[r2SCAN+rVV10] MnInCu2Se4 (No. 121): near-Fermi-level density of states (DOS, window half-width ≈ 0.4 eV) = 0.395 states/eV per atom, near-EF spin polarization = 60.04 %, largest local magnetic moment (spin contribution) = 4.233 μB
[HSE06] Cd3ZnMn3Sc2 (No. 8): near-Fermi-level density of states (DOS, window half-width ≈ 0.4 eV) = 0.427 states/eV per atom, mixing enthalpy with respect to Fmmm Sc2Mn3Zn4 and Fmmm Sc2Mn3Cd4 = 509.9 meV atom⁻¹
[PBEsol] CoUSrBaO6 (No. 216) (remark: doubtful): near-Fermi-level density of states (DOS, window half-width ≈ 0.4 eV) = 0.532 states/eV per atom, near-EF spin polarization = -53.21 %, largest local magnetic moment (spin contribution) = 2.386 μB
[r²SCAN] Sc3Hf2N4 (C2/m), F substituting for N (next to 3 Hf and 3 Sc), 1 in 12: near-Fermi-level density of states (DOS, window half-width ≈ 0.4 eV) = 0.328 states/eV per atom
[rMS-RPBEl] ZrV2SnSe8 (C2): near-Fermi-level density of states (DOS, window half-width ≈ 0.4 eV) = 0.417 states/eV per atom, near-EF spin polarization = 62.49 %, largest local magnetic moment (spin contribution) = 1.445 μB
[r2SCAN+D3(BJ)] Au5Ag4In2 (Pbam), neutral Au vacancy (next to 8 Ag and 4 Au), 44-atom cell: near-Fermi-level density of states (DOS, window half-width ≈ 0.4 eV) = 0.275 states/eV per atom
[LDA] WB (No. 15): near-Fermi-level density of states (DOS, window half-width ≈ 0.4 eV) = 0.379 states/eV per atom
[LDA] Ba2IrAgC (P4/mmm), neutral C vacancy, 30-atom cell: near-Fermi-level density of states (DOS, window half-width ≈ 0.4 eV) = 0.525 states/eV per atom